With r²SCAN, we obtain for Ba12MgAu6 in Im-3, #204 an electrons per atom (filled shells, Ba 5p) of 6.0, a band centre from the Fermi level (filled shells, Ba 5p) of -14.49 eV, an electrons per atom (filled shells, Au 5d) of 9.8 and a band centre from the Fermi level (filled shells, Au 5d) of -4.66 eV.
Calculations on KTlWF6 in P-31c, #163 with r2SCAN+U yield a mean electron effective mass of 29.00 m_e.